Computed values

second intermediate in the aqueous cleavage of the Si-N bond of Si(NH2)F2-N(SiH3)2 (a cluster model of silicon nitride) by water, 3 further explicit waters, in pure water, associative path; at this point: adduct | B3LYP-D4/C-PCM | Si-N bond distance (bond to the leaving group): 1.732 Å | length of the new Si-O bond: 1.672 Å | angle between the newly bound group and the leaving group at the reaction center: 125 deg
monoclinic HfO₂ in P2₁/c, B in an interstitial position (Bᵢ), overall spin moment 1 μB when the defect charge is +2, 0 μB when it is +1, metastable arrangement when it is +1 | HSE (remark: one charge is never the lowest (negative U); the host also self-traps holes; such barriers missed their lab check, and real ones can be far lower) | hole capture barrier Eb (classical, CCD, initial charge state q = +1): 0.83 eV | hole capture barrier from Marcus theory (initial charge state +1): 0.79 eV
InGaZnO₄ in a low-density amorphous state at 5.24 g/cm³, Zn atom (bonded to 4 O; to 5 O without the defect; 2.65 Å from the defect) at an O vacancy holding one H (charge +1; as H on metal; the missing O was bonded to 2 Ga and 1 Zn; nearest metals Ga at 1.9 Å, Zn at 2.7 Å, Ga at 3.1 Å, Zn at 3.2 Å and Ga at 3.3 Å) | r²SCAN (remark: not checked against measurements; a learned potential made the glass; without the cell's charged background, about 0.2 eV higher per unit of positive charge; with the core hole its sign may differ) | ΔEB(Zn 1s, initial state) with respect to the pristine-film Zn average: 0.47 eV | defect-induced initial-state shift in the Zn 1s binding energy of the same atom: 0.27 eV
Al-P co-doped m-HfO₂ (P21/c), 6.25 cat% Al and 6.25 cat% P, stress-free, Hf₂₈Al₂P₂O₆₄ SQS supercell, one configuration | r²SCAN+rVV10 | calculated density: 9.323 g/cc | effective polar-mode frequency: 349 cm^-1
C in Fd-3m, Pt on C's site, charge -1, 3 unpaired electrons, no free-carrier scattering, 1e20 defects/cm³ | PBEsol (partly with r²SCAN force constants) + T-matrix and Boltzmann transport (remark: the same calculation in r2SCAN missed its lab check on dopants that give free carriers; leaves out scattering by the defect's spin or reorientation; from a small supercell, whose images affect the defect strongly) | lattice thermal conductivity κL at room temperature in the mass-only approximation for defect scattering: 492 W/(m·K) | lattice thermal conductivity κL at room temperature including only the force-constant perturbation of the defect: 893 W/(m·K)
reaction SbO₂Cl(g) + e⁻ → SbOCl⁺(g) + O⁻(g) + e⁻ | CCSD(T)//ωB97X-D3(BJ) (remark: not checked against measurements) | minimum energy thermochemically required for the reaction at 0 K: 11.01 eV
reaction Al(Me-amd)* → Al* + Me-amd* on Ni(111), Me-amd: N,N'-dimethylacetamidinate | harmonic transition-state theory on r²SCAN+rVV10//rev-vdW-DF2 (remark: the same calculation in rev-vdW-DF2 missed its lab check on barriers; DFT didn't follow the whole path) | 200 °C forward rate constant, log10(k/s⁻¹): 0.6 | 300 °C forward rate constant, log10(k/s⁻¹): 2.3 | 400 °C forward rate constant, log10(k/s⁻¹): 3.6 | base-10 logarithm of the per-site reverse rate constant in s⁻¹ at 300 °C and unit coverages: 10.0
alpha-quartz SiO₂ in P3₂21, Al–C defect pair (Al_Si–C_Si), charge +1, spin 1, about C1 symmetry, nucleus: O with 1 Si at 1.60 Å and 1 Al at 1.68 Å, 5.17 Å from the atom with the most spin | HSE | ¹⁷O A-tensor eigenvalue of smallest magnitude: 4.11 MHz | oxygen-17 hyperfine interaction tensor eigenvalue with the middle absolute value: 4.27 MHz | largest-magnitude principal value of the ¹⁷O hyperfine tensor: -16.6 MHz | core-polarisation term of the isotropic ¹⁷O HFCC: 5.77 MHz
otherwise H-covered Si(001)-2×1, reaction Si2H6(g) → Si2H5* + H* (dissociative adsorption) at the two atoms of one dimer (bare Ge and bare Ge), 2.36 nm² cell | transition-state theory on rev-vdW-DF2//r²SCAN+rVV10 (remark: r2SCAN+rVV10 missed its lab check on barriers) | log10 of the rate constant in s⁻¹ from the adsorbed state at 800 °C: 9.9 | log10 of the rate constant in s⁻¹ from the adsorbed state at 1000 °C: 10.2
wurtzite CdSe in P6₃mc, Co replacing Cd (Co_Cd) | HSE | d_min(Co–Se), q = 0: 2.47 Å | off-center displacement of Co (charge state 0): 0.02 Å
reaction MoHCp(CO)2* → MoHCp(CO)* + CO* on Mo(110) | optB88-vdW//rev-vdW-DF2 (remark: this method puts whole depositions too far uphill) | ΔE of reaction with adsorbates at infinite separation: 0.24 eV
an O vacancy holding one H in amorphous In-Ga-Zn oxide (In:Ga:Zn = 1:1:2), mean over sites | HSE (remark: a learned potential made the glass; not checked against measurements) | lowest Eb, metal-bound H → OH, single hop, charge +1: 1.23 eV | min. hopping barrier (single hop), H moving among metals, charge state +1: 1.79 eV